First-principles data

| formula | symmetry | theory | result |
|---|---|---|---|
| AgBi(SeO4)2 | I-4 | r2SCAN | mean atoms-in-molecules (AIM) charge on Ag 0.81 e; mean atoms-in-molecules (AIM) charge on Bi 2.18 e; mean atoms-in-molecules (AIM) charge on Se 2.96 e; mean atoms-in-molecules (AIM) charge on O -1.11 e |
| orthorhombic Mn2Pd5In | Pbam, #55 | r2SCAN | mean atoms-in-molecules (AIM) charge on Mn 0.91 e; mean atoms-in-molecules (AIM) charge on Pd -0.49 e; mean atoms-in-molecules (AIM) charge on In 0.62 e |
| cubic V6FeSi | Pm-3, #200 | r2SCAN | mean atoms-in-molecules (AIM) charge on V 0.48 e; mean atoms-in-molecules (AIM) charge on Fe -1.40 e; mean atoms-in-molecules (AIM) charge on Si -1.49 e |
| tetragonal MnPt5 | P4/mmm, #123 | r2SCAN | mean atoms-in-molecules (AIM) charge on Mn 0.98 e; mean atoms-in-molecules (AIM) charge on Pt -0.20 e |
| monoclinic Sr3Sc2Bi4 | C2/m, #12 | r²SCAN+rVV10 | mean atoms-in-molecules (AIM) charge on Sr 1.41 e; mean atoms-in-molecules (AIM) charge on Sc 1.48 e; mean atoms-in-molecules (AIM) charge on Bi -1.80 e |
| Ba2Ga3Al5 | Ibam | r2SCAN | mean atoms-in-molecules (AIM) charge on Ba 1.17 e; mean atoms-in-molecules (AIM) charge on Ga -1.47 e; mean atoms-in-molecules (AIM) charge on Al 0.41 e |
| tetragonal CaAl | I4/mmm, #139 | r2SCAN | mean atoms-in-molecules (AIM) charge on Ca 1.27 e; mean atoms-in-molecules (AIM) charge on Al -1.27 e |
| triclinic C12H8MnN10 | P-1, #2 | r²SCAN+rVV10 | mean atoms-in-molecules (AIM) charge on Mn 1.58 e; mean atoms-in-molecules (AIM) charge on C 0.77 e; mean atoms-in-molecules (AIM) charge on N -1.17 e; mean atoms-in-molecules (AIM) charge on H 0.12 e |
| Li2Sn3Br8 | C2/m | r²SCAN+rVV10 | mean atoms-in-molecules (AIM) charge on Li 0.90 e; mean atoms-in-molecules (AIM) charge on Sn 1.20 e; mean atoms-in-molecules (AIM) charge on Br -0.68 e |
| orthorhombic FeRh4Zn3 | Pmmm, #47 | r2SCAN | mean atoms-in-molecules (AIM) charge on Fe 0.75 e; mean atoms-in-molecules (AIM) charge on Rh -0.52 e; mean atoms-in-molecules (AIM) charge on Zn 0.45 e |
| rhombohedral NaLuS2 | R-3m, #166 | r2SCAN | mean atoms-in-molecules (AIM) charge on Na 0.87 e; mean atoms-in-molecules (AIM) charge on Lu 1.99 e; mean atoms-in-molecules (AIM) charge on S -1.43 e |
| Sr2IrPt3Ge4 | P-4m2 | r2SCAN | mean atoms-in-molecules (AIM) charge on Sr 1.42 e; mean atoms-in-molecules (AIM) charge on Ir -0.76 e; mean atoms-in-molecules (AIM) charge on Pt -1.11 e; mean atoms-in-molecules (AIM) charge on Ge 0.31 e |
| KTh2V3O12 | C2/c | r2SCAN | mean atoms-in-molecules (AIM) charge on K 0.90 e; mean atoms-in-molecules (AIM) charge on Th 2.89 e; mean atoms-in-molecules (AIM) charge on V 2.25 e; mean atoms-in-molecules (AIM) charge on O -1.12 e |
| SrMgPdCu | R3m | r2SCAN | mean atoms-in-molecules (AIM) charge on Sr 1.35 e; mean atoms-in-molecules (AIM) charge on Mg 1.42 e; mean atoms-in-molecules (AIM) charge on Pd -1.78 e; mean atoms-in-molecules (AIM) charge on Cu -0.99 e |
| Cu3Ag | C2/m | r2SCAN | mean atoms-in-molecules (AIM) charge on Cu 0.03 e; mean atoms-in-molecules (AIM) charge on Ag -0.08 e |
| tetragonal EuB2Se4 | I422, #97 | r2SCAN | mean atoms-in-molecules (AIM) charge on Eu 1.49 e; mean atoms-in-molecules (AIM) charge on B 0.83 e; mean atoms-in-molecules (AIM) charge on Se -0.79 e |
| orthorhombic ScPt2Ga | Cmcm, #63 | r2SCAN | mean atoms-in-molecules (AIM) charge on Sc 1.71 e; mean atoms-in-molecules (AIM) charge on Pt -1.11 e; mean atoms-in-molecules (AIM) charge on Ga 0.50 e |
| Sc2OI3 | C2/m | r²SCAN+rVV10 | mean atoms-in-molecules (AIM) charge on Sc 1.71 e; mean atoms-in-molecules (AIM) charge on O -1.45 e; mean atoms-in-molecules (AIM) charge on I -0.66 e |
| CaWF5 | P21/c | r²SCAN+U | mean atoms-in-molecules (AIM) charge on Ca 1.71 e; mean atoms-in-molecules (AIM) charge on W 2.23 e; mean atoms-in-molecules (AIM) charge on F -0.79 e |
| RbSb2O4(PO4) | C2/c | r2SCAN | mean atoms-in-molecules (AIM) charge on Rb 0.90 e; mean atoms-in-molecules (AIM) charge on Sb 3.14 e; mean atoms-in-molecules (AIM) charge on P 3.90 e; mean atoms-in-molecules (AIM) charge on O -1.39 e |
| tetragonal USnTe | P4/nmm, #129 | r²SCAN+rVV10 | mean atoms-in-molecules (AIM) charge on U 1.52 e; mean atoms-in-molecules (AIM) charge on Sn -0.49 e; mean atoms-in-molecules (AIM) charge on Te -1.03 e |
| tetragonal Y2Rh3CuGe4 | P-4m2, #115 | r2SCAN | mean atoms-in-molecules (AIM) charge on Y 1.78 e; mean atoms-in-molecules (AIM) charge on Rh -1.03 e; mean atoms-in-molecules (AIM) charge on Cu -0.12 e; mean atoms-in-molecules (AIM) charge on Ge -0.09 e |
| tetragonal K5In3F14 | P4/mnc, #128 | r2SCAN | mean atoms-in-molecules (AIM) charge on K 0.91 e; mean atoms-in-molecules (AIM) charge on In 2.19 e; mean atoms-in-molecules (AIM) charge on F -0.79 e |
| tetragonal Ta4CuB | P4/mcc, #124 | r2SCAN | mean atoms-in-molecules (AIM) charge on Ta 0.64 e; mean atoms-in-molecules (AIM) charge on Cu -1.03 e; mean atoms-in-molecules (AIM) charge on B -1.54 e |
| trigonal SbS | P-3m1, #164 | r²SCAN+rVV10 | mean atoms-in-molecules (AIM) charge on Sb 0.84 e; mean atoms-in-molecules (AIM) charge on S -0.84 e |
| Ca8Ag2Au | C2/m | r2SCAN | mean atoms-in-molecules (AIM) charge on Ca 0.93 e; mean atoms-in-molecules (AIM) charge on Ag -2.59 e; mean atoms-in-molecules (AIM) charge on Au -2.27 e |
| Tl2UPuS4 | P2/m | r²SCAN+rVV10 | mean atoms-in-molecules (AIM) charge on Tl 0.59 e; mean atoms-in-molecules (AIM) charge on U 1.96 e; mean atoms-in-molecules (AIM) charge on Pu 1.74 e; mean atoms-in-molecules (AIM) charge on S -1.22 e |
| hexagonal Mn2Al5 | P6_3/mmc, #194 | r2SCAN | mean atoms-in-molecules (AIM) charge on Mn -2.08 e; mean atoms-in-molecules (AIM) charge on Al 0.83 e |
| LiPbLaSe3 | P21/m | r²SCAN+rVV10 | mean atoms-in-molecules (AIM) charge on Li 0.87 e; mean atoms-in-molecules (AIM) charge on Pb 0.97 e; mean atoms-in-molecules (AIM) charge on La 1.84 e; mean atoms-in-molecules (AIM) charge on Se -1.23 e |
| hexagonal ordered Hf2Sn0.5Si0.5C | P-6m2, #187 | r2SCAN | mean atoms-in-molecules (AIM) charge on Hf 1.68 e; mean atoms-in-molecules (AIM) charge on Sn -0.98 e; mean atoms-in-molecules (AIM) charge on Si -1.25 e; mean atoms-in-molecules (AIM) charge on C -2.24 e |
| CsMnTiBr6 | C2 | r²SCAN+U+rVV10 | mean atoms-in-molecules (AIM) charge on Cs 0.88 e; mean atoms-in-molecules (AIM) charge on Mn 1.36 e; mean atoms-in-molecules (AIM) charge on Ti 1.82 e; mean atoms-in-molecules (AIM) charge on Br -0.68 e |
| monoclinic PbAl2GeO6 | C2/c, #15 | r2SCAN | mean atoms-in-molecules (AIM) charge on Pb 1.47 e; mean atoms-in-molecules (AIM) charge on Al 2.57 e; mean atoms-in-molecules (AIM) charge on Ge 2.49 e; mean atoms-in-molecules (AIM) charge on O -1.52 e |